Simulation summary

[LAK + Landauer transport] Sn-decorated Σ19 (116)/[1-10] STGB in BCC Mo, substituting for Mo, 1.63 solute atoms per nm² (remark: the same calculation in r2SCAN missed its lab check on pure metals' clean boundaries; may not be converged): Δγ_GB (specific resistance change from the clean GB) = 0.022 fΩ m², specific resistance (resistance × area) = 0.919 fΩ m², mean electron reflectance = 52.2 %, area-normalized Landauer conductance = 0.5684 ×10¹⁵ S/m²
[r²SCAN on HSE06 geometries] monoclinic HfO2 (P21/c), (Cu_i–Sr_Hf) defect complex, charge +2, spin 1/2, about C1 symmetry, nucleus: Hf with 7 O at 2.01 to 2.45 Å, 2.04 Å from the atom with the most spin (remark: the isotropic part lacks core polarization): ¹⁷⁷Hf Fermi contact hyperfine interaction = -20.6 MHz, dipolar ¹⁷⁷Hf hyperfine coupling constant T (A∥ = a_iso + 2T) = -0.87 MHz
[PBEsol on rescaled r²SCAN geometries] cubic TiN (Fm-3m), free-standing [110] nanowire (d = 1.58 nm), 62 atoms per repeat, as Ti31N31: max. site magnetic moment = 0.47 μ_B, algebraically smallest magnetic moment on any atom (largest moment defined as positive) = -0.34 μ_B, net magnetic moment per 62-atom cell (sum of atomic moments) = 0.43 μ_B
[DD-PBE0 on HSE06 geometries] antiferrodistortive SrTiO3, point defect Mo_Ti, charge -1, spin 3/2, about C4h symmetry, nucleus: Ti with 6 O at 1.88 to 1.99 Å, 3.9 Å from the atom with the most spin, mean of 6 alike (remark: not checked against measurements; some of the distortion may be the host's own): e²qQ/h of ⁴⁷Ti = -11.9 MHz
[RPBE//rev-vdW-DF2] elementary step CH2NH* → CH2* + NH* on RuAl(110) with mixed Al/Ru termination: forward barrier E_a,fwd, referenced to the adsorbed reactant = 1.16 eV, apparent activation barrier, referenced to the gas-phase reactant = 0.12 eV
[r²SCAN on r²SCAN+rVV10 geometries] bare (111) face of Cu2O, F atom (bonded to Cu of the surface) of reacted HF (split into F (on Cu) and H (on O)), coverage 0.81 per nm² (remark: another termination may be more stable; the surface is metastable, as it has a lower form; includes a rearrangement of the slab; other products may be lower): ground-state Bader charge of F = -0.72 e, net Bader charge of the core-ionized fluorine atom, core-hole charge included = -0.01 e, number of electrons gained by the adsorbate on core-hole formation from Bader analysis, which overestimates the charge transfer = 0.29
[binary-encounter-Bethe (BEB) theory on G0W0 levels//ωB97X-D3(BJ)] gaseous InH3(NHMe2), name: (dimethylamine)trihydridoindium (remark: not checked against measurements): total ionization cross section at an incident electron energy of 10 eV = 0.110 Å², total ionization cross section at an incident electron energy of 12 eV = 1.00 Å², total ionization cross section at an incident electron energy of 15 eV = 2.50 Å², total ionization cross section at an incident electron energy of 20 eV = 5.54 Å², total ionization cross section at an incident electron energy of 30 eV = 9.97 Å², total ionization cross section at an incident electron energy of 50 eV = 13.6 Å²
[PBEsol on HSE06 geometries] MgO (Fm-3m), N on O's site next to Na on Mg's site, charge +1, spin 1/2, about Cs symmetry (remark: this charge is never the stable one): net unpaired spin on all magnesium atoms combined = 0.05 electrons, net unpaired spin on all nitrogen atoms combined = 0.65 electrons, net unpaired spin on all sodium atoms combined = 0.00 electrons, net unpaired spin on all oxygen atoms combined = 0.30 electrons
[PBEsol on r²SCAN geometries] tetragonal MoSi2 (I4/mmm), diffusion of interstitial rhenium (remark: not checked against measurements; may not be converged with the cell's size): solution energy at the highest saddle point, relative to bulk Re = 8.97 eV
[DD-PBE0 on HSE06 geometries] alpha-Al2O3 (R-3c), (Hf_Al–Hf_Al) defect complex, charge +1, spin 1/2, about D3 symmetry, nucleus: Al with 6 O at 1.83 to 2.00 Å, 3.51 Å from the atom with the most spin, mean of 6 alike (remark: the isotropic part lacks core polarization): ²⁷Al isotropic hyperfine coupling constant = 2.06 MHz, axial part b of the aluminum-27 hyperfine interaction (A∥ = A_iso + 2b) = 0.36 MHz
[ωB97M-V/SMD//B3LYP-D4] oxidative attack of HO2⁻ on the Si–Si bond of the SiF3–SiH3 cluster model of Si in water, 3 further explicit waters, etchant at 1 mol/L, multistep oxidation (remark: this method missed its lab check; in ωB97M-V/SMD it lies below a neighboring minimum, so is no barrier from that side): TS3 free energy vs. free reactants (Si-O bond rupture, 25 °C) = -37.9 kJ/mol
[r2SCAN] cubic TiC (Fm-3m), diffusion of interstitial iridium: Bader charge on Ir in the most stable configuration = -0.66 e, magnetic moment of Ir in the lowest-energy state = 0 μ_B, defect-induced volume change upon relaxation, lowest-energy state = 22.3 Å³, shortest Ir-C distance in the lowest-energy state = 2.03 Å, shortest Ir-Ti distance in the lowest-energy state = 2.28 Å
[HISS] near-interface V_Si at Al2O3/4H-SiC(0001), 1.4 Å into the 4H-SiC from interface 2, the C face, (000-1), of 4H-SiC against Al2O3, at a site bonded to 4 C, Fermi level at the VBM of 4H-SiC, against Si (remark: one site in one model; the defect moves or rebonds away from this site; includes a wider rearrangement of the stack; not converged with the cell's size; not checked against measurements): defect formation energy in charge state +2 = -2.04 eV
[r²SCAN+rVV10] SiH2Cl2 precursor or reactant on an unpassivated monoclinic WO3(001) surface, coverage 0.92 per nm², intact (remark: at best metastable, as a reacted form is lower in r2SCAN+rVV10): deformation energy of the substrate = 0.05 eV, distortion energy of the adsorbate, E_dist,ads = 0.03 eV, adsorbate-surface interaction energy relative to the deformed fragments = -0.70 eV, non-local van der Waals contribution to the adsorption energy = -0.30 eV, ΔZPE of adsorption = 0.03 eV, top harmonic vibrational wavenumber of the adsorbate = 2313 cm-1
[HSE06] interstitial H in amorphous Sn-Zn oxide (Sn:Zn = 1:2), 18 sampled sites that can trap electrons, Fermi level at the conduction band minimum (remark: a learned potential made the glass; not checked against measurements): fraction of sites with stable charge state +1 = 100 %
[HSE06] bixbyite Y2O3, (O_i–H_i) defect complex, charge 0, spin 1/2, about C1 symmetry (remark: this charge is never the stable one): net unpaired spin on all hydrogen atoms combined = 0.00 electrons, net unpaired spin on all oxygen atoms combined = 1.01 electrons, net unpaired spin on all yttrium atoms combined = -0.01 electrons
[rev-vdW-DF2] Ir(hfac)(CO)2 adsorbed on Ir(211) precovered with 5.5 O per nm², 1.82 nm² cell, hfac: hexafluoroacetylacetonate (remark: this method missed its lab check on clean surfaces; the layer rearranges into a higher form than its reference, and a lower one may exist; the search may have missed a lower arrangement of the layer): surface binding energy of the adsorbate, E_b (negative if bound) = -1.71 eV
[r2SCAN] hexagonal TaSi2 (P6222), free-standing [0001] nanowire (d = 0.87 nm), 27 atoms per repeat, as Ta9Si18 (remark: not checked against measurements; partly reconstructed from the ideal cut; magnetic here, unlike the bulk, perhaps spuriously): energy per atom relative to the bulk crystal at 0 K = 0.944 eV per atom, effective surface energy γ_eff at 0 K (excess energy per nominal area) = 2.28 J/m²
[ωB97M-V/SMD//B3LYP-D4] wet hydrolysis step breaking the Si–C bond of SiF3–CH2F, a low-k film cluster model with or without prior plasma exposure, 3 further explicit waters, in pure water, associative path (remark: this method missed its lab check): ΔG_RC relative to isolated reactants (T = 25 °C) = 25.3 kJ/mol, G_rel of the Si–O bond-forming, H-transfer transition state TS1 (25 °C, zero at separated reactants) = 36.9 kJ/mol, ΔG(separated reactants → intermediate adduct) at 25 °C = 4.0 kJ/mol, Gibbs energy at 25 °C of the second transition state, where the Si–C bond is cleaved and hydrogen is transferred, referenced to infinitely separated reactants = 130.2 kJ/mol, free energy of the product complex with respect to the isolated reactants at 25 °C = -97.4 kJ/mol
[rev-vdW-DF2//r²SCAN+rVV10] amorphous SiO2 with 4.1 OH per nm², reaction (O)2Si(OEt)2* + H2O → (O)2Si(OH)(OEt)* + EtOH (co-reactant's ligand exchange; following O-H* + Si(OEt)4 → O-Si(OEt)3* + EtOH and then O-H* + O-Si(OEt)3* → (O)2Si(OEt)2* + EtOH; the grafted Si is bonded to two O of the surface), 1.45 nm² cell (remark: not checked against measurements; one patch of a glass that a learned potential made): pre-reaction adsorption energy (negative = energetically favorable) = -0.47 eV, ΔE from infinitely separated reactants to infinitely separated products = 0.26 eV, energy of the separated products relative to the separated reactants for the best site identified = 0.03 eV, reaction energy from isolated reactants to adsorbed products (before desorption) = -0.44 eV, E_des of the gas-phase product = 0.70 eV
[r2SCAN] SiGe (F-43m) with Se on 6.25% of the Ge sites (1.5×10²¹ cm⁻³), ordered alloy, periodic array of neutral dopants, at the undoped r2SCAN lattice, no spin-orbit coupling (remark: not checked against measurements; its carriers are neither clearly free nor bound): ΔE_V on doping (host-core aligned) = -0.189 eV, VBM spectral weight = 94 %, percentage contribution of selenium to the valence band maximum (VBM) = 3.4 %
[r²SCAN+rVV10] freestanding Ga2O3 membrane with (001) faces and 6 cation layers, taken from the β polymorph (C2/m), indexed on a 12.2 × 3.0 × 5.8 Å cell, at -2% biaxial strain, bare (remark: not checked against measurements; the k-mesh can miss a band edge): E_ea relative to the bulk conduction-band edge (mean of both sides) = 6.71 eV
[rev-vdW-DF2] clean Ni(111), ordered monolayer of the thiol C11H22S (R-SH → RS* + ½ H2, R = undec-10-enyl), 5.5 molecules per nm², 2 per cell (remark: this kind of calculation missed its lab check): monolayer thickness (top atom of the uncoated surface to top atom of the molecules, excluding H) = 14.9 Å
[PBEsol] clean Ru(0001), band of the skeletal bend at C bonded to O, two Ru and W (mixed with the skeletal bend at Ru bonded to C, O and 9 Ru; the 3rd highest in wavenumber of 3 such; one mode per cell) at the reacting site before the step W(CO)5* → W(CO)4* + CO* (earlier: W(CO)6 dissociates at its bond to CO), 1.0 nm² cell (remark: not checked against measurements): IR band intensity per simulation cell (electric field along the surface normal) = 1.9 km/mol
[HSE06] normal As-As bond with 2 extra H atoms near the Al2O3/GaAs(001) interface with As termination, 1.0 Å into the GaAs from interface 1, the upper As-terminated (001) face of GaAs against Al2O3 (remark: one site in one model; shallow levels aren't counted): q (E_VBM ≤ E_F ≤ E_CBM, GaAs) = 0.00 e
[HSE06 on r²SCAN geometries] amorphous 10:1:1 indium-gallium-zinc oxide, O atom (bonded to 3 In and 1 Zn; 3.17 Å from the defect) at interstitial H (charge -1; as a hydroxyl; nearest metals In at 2.3 Å, Zn at 2.4 Å, In at 2.5 Å, In at 2.7 Å and In at 2.9 Å) (remark: such values missed their lab check; a learned potential made the glass; it may ionize in a larger cell; metals trap two of the electrons, and in HSE06 such forms are almost never as stable as charge +1; includes a lasting rearrangement of the glass): oxygen-17 quadrupolar coupling C_Q = 3.45 MHz
[rev-vdW-DF2//r²SCAN+rVV10] H-terminated 4H-SiC(0001), reaction Cl(g) + H* → HCl(g) (abstraction by a radical) at a surface Si atom, 0.98 nm² cell (remark: r2SCAN+rVV10 missed its lab check on barriers; no saddle was found): overall barrier E_b (biggest climb from any state to a downstream state, up to and including desorption) = 0.28 eV
[HSE06 on r²SCAN geometries] amorphous In-Zn-O with In:Zn = 2:1, Zn atom (bonded to 4 O; 2.77 Å from the defect) at interstitial H (charge -1; as a hydroxyl; nearest metals Zn at 2.4 Å, In at 2.6 Å, In at 2.7 Å, Zn at 2.8 Å and In at 2.9 Å) (remark: such values missed their lab check; a learned potential made the glass; it may ionize in a larger cell; metals trap two of the electrons, and in HSE06 such forms are almost never as stable as charge +1; includes a lasting rearrangement of the glass): electric quadrupole interaction constant C_Q(⁶⁷Zn) = 23.1 MHz
[LAK on r²SCAN geometries] amorphous In-Ga oxide (In:Ga = 3:1), O atom (bonded to 3 In; 2.81 Å from the defect) at interstitial H (charge +1; as a hydroxyl; nearest metals Ga at 2.4 Å, In at 2.6 Å, In at 2.7 Å, In at 2.9 Å and In at 3.1 Å) (remark: such values missed their lab check; a learned potential made the glass): oxygen-17 quadrupolar coupling C_Q = 4.45 MHz
[RPBE] diffusion of the pair of substitutional Cl and a vacancy on Al sites along the Σ3 (112)[1-10] symmetric tilt grain boundary in L12 Al3Sc (remark: not checked against measurements): point-defect segregation energy from bulk Al3Sc (negative if exothermic) = -1.39 eV
[rev-vdW-DF2] elementary step Ni(CH3)Cl* + * → NiCl* + CH3* on Al-terminated NiAl(100) (remark: this method missed its lab check; the saddle has no imaginary mode on a rigid slab): forward barrier E_a,fwd, referenced to the adsorbed reactant = 0.48 eV
[PBEsol ΔSCF on r²SCAN+rVV10 geometries] anatase TiO2(001) hydroxylated to 4.7 terminal OH groups/nm², surface O atom (bonded to Ti, and to Si of the adsorbate; accepting an H bond from O; 0.1 Å above the adsorbate-free surface's top heavy atom) beside the adsorbed product of the step O-H* + SiH(NMe2)3 → O-SiH(NMe2)2* + HNMe2, coverage 0.78 per nm² (remark: its lab check passed, but had no case like this; the real surface's full reconstruction is left out; the product may have lower forms): O 1s binding energy (referenced to the vacuum level of the adsorbate-free surface, calibrated to one measured line) = 536.68 eV, XPS chemical shift of O 1s from the substrate component = 0.99 eV